Simulation summary

PBEsol predicts that the point defect Cd(Ge) in Ge (charge -2) (remark: the host's gap nearly or wholly closes in this functional; sensitive to a small gap between the defect's levels) has a longitudinal force constant ΦL(Cd–Ge) for the 4 Ge atoms nearest to Cd of 6.9 eV/Å².